First-principles data

| formula | space group | method | remark | Pugh's ratio B/G | longitudinal wave velocity [km s⁻¹] | speed of sound (transverse waves) [km s⁻¹] | average sound velocity [km s⁻¹] | characteristic Debye temperature Θ [K] | κ_min [W/mK] |
|---|---|---|---|---|---|---|---|---|---|
| orthorhombic Y-Cu-Zn compound Y₃Cu₄Zn₂ | No. 38 | DFT (r2SCAN) | metallic, and in good metals electrons carry most of the heat | 2.76 | 4.39 | 2.17 | 2.44 | 275 | 0.70 |
| LiCdBO3 | P-6 | DFT (r2SCAN) | - | 3.27 | 5.47 | 2.55 | 2.87 | 386 | 1.2 |
| monoclinic Yb-Pd compound Yb₅Pd₂ | No. 15 | DFT (r2SCAN) | metallic, and in good metals electrons carry most of the heat | 2.09 | 2.68 | 1.45 | 1.62 | 160 | 0.34 |
| LaNiCuAl5 | Imm2 | DFT (r2SCAN) | metallic, and in good metals electrons carry most of the heat | 1.48 | 6.31 | 3.76 | 4.16 | 480 | 1.2 |
| hexagonal BaSrNi₄Ge₂ (barium strontium nickel germanide) | No. 187 | DFT (r2SCAN) | metallic, and in good metals electrons carry most of the heat | 2.44 | 4.36 | 2.24 | 2.51 | 276 | 0.67 |
| Ba5SrBi4 | C2/m | r2SCAN+rVV10 | - | 2.27 | 2.61 | 1.38 | 1.54 | 129 | 0.24 |
| Zr3Ir2CuZnAl2 | Amm2 | DFT (r2SCAN) | metallic, and in good metals electrons carry most of the heat | 2.55 | 5.13 | 2.60 | 2.92 | 338 | 0.87 |
| triclinic Y₃InO (yttrium indium oxide) | No. 1 | r2SCAN+rVV10 | metallic, and in good metals electrons carry most of the heat | 1.93 | 4.33 | 2.40 | 2.67 | 271 | 0.59 |